Computed values

With r2SCAN, we obtain for the (101) facet of tetragonal CuNi$_5$Mg$_2$B [P4/mmm] (non-spin-polarized) a surface energy γ of 1.98 J/m^2.
With RPBE with the computational hydrogen electrode, we obtain for the Pd$_3$Au/Rh(111) surface a η$_{ORR}$ of 0.465 V and a hydrogen evolution reaction (HER) overpotential of 0.02 V.
Calculations on the Cu$_3$In/Rh(111) surface at 10000 Pa and 190 °C with PBE yield a min. ΔE$_{ex}$ with the 2nd layer of 0.26 eV, an O + H reaction barrier of 0.96 eV and a common logarithm of the cleaning duration in seconds of -0.03.
Calculations on BaDy2NiO5 [Immm] with HSE06 (remark: 4f levels left out) yield a calculated direct gap E$_g$^dir of 3.83 eV.